Computed values

## CoRuSi3W (Pmm2, #25)
WC results
remark: doubtful: it includes the strain energy of another functional's geometry
E_f: -0.28 eV/atom

## CuInNiZr (F-43m, #216)
PET-OMat-S (machine-learned potential) results
polycrystalline longitudinal sound velocity: 4.751 km s⁻¹
S-wave velocity of the polycrystalline material: 2.407 km s⁻¹
θD from elastic constants: 318.3 K

## Mo2NbS4 (C2/m, #12)
r2SCAN meta-GGA results
average of the 6 shortest interatomic distances from the Nb site: 2.509 Å

## Th2NAsO (P1)
HISS results
remark: doubtful: it includes the strain energy of another functional's geometry
total-energy difference E − E(ordered P3m1): -0.616 meV/atom